Calculated properties

According to HSE06 ΔSCF on r²SCAN+rVV10 geometries, a Si atom (in SiH3; bonded to 3 H, and to 2 O of the surface) of reacted SiH3Cl (split into SiH3 (on Hf and O) and Cl (on Hf)) on hydroxyl-covered monoclinic HfO2(-111) with OH densities of 2.3 nm⁻² (terminal) and 2.3 nm⁻² (bridging) (areal coverage of 0.76 per square nanometer) (remark: not checked against measurements; other products may be lower) has a ΔBE(Si 2p3/2) vs. Si bonded to 3 H and Cl in SiH3Cl(g) of -1.35 eV. According to LAK on r²SCAN geometries, an O atom (bonded to 1 In and 2 Ga; 3.56 Å from the defect) at interstitial H (charge +1; as a hydroxyl; nearest metals Zn at 2.6 Å, Zn at 2.6 Å, Zn at 2.7 Å, In at 2.9 Å and Ga at 3.1 Å) in amorphous phase of InGaZnO4 (270 K/ps quench) (remark: such values missed their lab check; a learned potential made the glass) has a ¹⁷O quadrupole coupling constant (C_Q) of 4.96 MHz. According to transition-state theory on RPBE//r²SCAN+rVV10, the reaction O-H* + O-Hf(C5H5)(NMe2)2* → (O)2Hf(C5H5)(NMe2)* + HNMe2 (later ligand exchange; following O-H* + HfCp(NMe2)3 → O-Hf(C5H5)(NMe2)2* + HNMe2; the grafted Hf is bonded to one O of the surface) on amorphous SiO2 with 4.1 OH per nm² (1.45 nm² cell) (remark: r2SCAN+rVV10 missed its lab check on barriers; one patch of a glass that a learned potential made) has a log10 of the rate coefficient for crossing the barrier, in s⁻¹, at 100 °C of 7.4, a log10 of the rate coefficient for crossing the barrier, in s⁻¹, at 200 °C of 8.6, a log10 of the rate coefficient for crossing the barrier, in s⁻¹, at 300 °C of 9.3 and a log10 of the rate coefficient for crossing the barrier, in s⁻¹, at 400 °C of 9.8. According to r²SCAN+rVV10, the band of the umbrella of CH3 bonded to three Ru (one mode per cell) at the reacting site before the step Me* + H* → CH4 (earlier: CH4 dissociates at a bond to H) on Ru(0001) with no preadsorbed species (simulation cell of 1.0 nm²) (remark: not checked against measurements) has an infrared intensity per cell for polarization perpendicular to the surface of 17 km/mol.